Computed values

vdW-DF3-opt1 run on Ba6ZrSe6S2 in I4/mmm finished: ΔH_mix relative to Ba6ZrS8 (Fm-3m) and Ba6ZrSe8 (Fm-3m) = 8.937 meV atom⁻¹